HSE06 ΔSCF on r2SCAN+rVV10 geometries run on bare InP (110) substrate, Cl atom (bonded to In of the surface) of reacted SiHCl3 (split into Cl2HSi (on P) and Cl (on In)), coverage 0.68 per nm² (remark: its lab check passed, but had no case like this; other products may be lower) finished: core-level Cl 2p3/2 binding energy (from the vacuum level of the adsorbate-free surface, calibrated to one measured line) = 202.56 eV
PBEsol ΔSCF on r2SCAN+rVV10 geometries run on amorphous HfO2 with 6.7 F per nm², Cl atom (bonded to B) of intact adsorbed BCl3, coverage 0.84 per nm² (remark: its lab check passed, but had no case like this; one small patch, and a learned potential made the glass; the surface is metastable, as it has a lower form) finished: core-level Cl 2p3/2 binding energy (from the vacuum level of the adsorbate-free surface, calibrated to one measured line) = 204.55 eV